Computed values

When corundum-type Ti2O3 is calculated with DFT (PBEsol), the mass per unit volume is 4.705 g/cm³, the mean distance to the closest neighbouring atom is 1.996 Å, the a-axis length is 5.035 Å, the unit-cell edge length c is 13.86 Å and the average distance between Ti and its 6 nearest neighbours is 2.025 Å. As measured, Ti2O3 (R-3c) has a density of 4.6 g/cm³ (hexagonal, theoretical density) and a = 5.149, c = 13.642 Å (corundum, 298 K).
We ran vdW-DF-cx on the (100) surface of Co2NiSi6 [Immm] (5.7 Å film) and found that its density of states within about 0.2 eV of the Fermi energy is 0.489 states/eV per atom.